Calculated properties

AsO2 [Pnma] was studied in r²SCAN, of the electrons alone, at long wavelengths, where its optical anisotropy Δn equals 0.425 and its refractive index (RI) equals 1.937.

The (10-17) surface plane of Th-Sc-Fe compound ThSc2Fe9 [R-3m, no. 166] was studied in r2SCAN, where its E_vac − EF equals 3.83 eV.